Calculated properties

Formula & Case & Theory & Remark & Result \\
\hline
gas-phase dissociative electron attachment e⁻ + ZnMeF → ZnF⁻ + CH3 & - & ωB97M-V//ωB97X-D3(BJ) & not checked against measurements & thermochemical threshold energy at 0 K 1.32 eV \\
Cl substituting for Co at the coincidence interface of B20 CoSi(001) with Ti-terminated TiN(111) & one solute atom per 1.15 nm², matched at 6:15 surface cells, rotated by 0°, TiN strained by 1.5% and -2.4% & DFT-PBEsol & the same calculation in r2SCAN missed its lab check; an idealized interface, with no sites tried inside the TiN; the interface was relaxed in a higher electronic state; the conductor would break within itself first & Rice-Wang change in the work of separation per solute atom (negative if embrittling) (solute on the CoSi fracture surface) -3.45 eV \\